Computed values

According to r2SCAN+rVV10, the band of the Ga-O stretch of OH bonded to Ga (mixed with the Al-C stretch of CH3 bonded to Al; the higher in wavenumber of 2 such; 2 modes per cell) at the reacting site after the step O-H* + O-AlMe2* → (O)2AlMe* + CH4 (earlier: AlMe3 monomer binds at O-H and loses Me as CH4) on amorphous InGaZnO₄ with a surface OH density of 6.9 nm⁻² (cell covering 1.2 square nanometres) (remark: one small patch, and a learned potential made the glass; noisy force constants; the product may have lower forms) has a longitudinal interatomic force constant (Cartesian IFC) of the bond of 20.7 eV/Å² and a band composition (share of the assigned motion) of 48 %.